DFT results

compound & space group & theory & result \\
\hline
MgSnSTe & Amm2 & GGA-PBEsol & density of states within about 0.2 eV of the Fermi level 0.040 states/eV per atom \\
PdCo4Ag & F-43m & PBEsol+SOC & density of states within about 0.2 eV of the Fermi level 1.506 states/eV per atom; largest spin moment on one atom 1.782 μB; largest orbital moment on one atom, in size 0.101 μB \\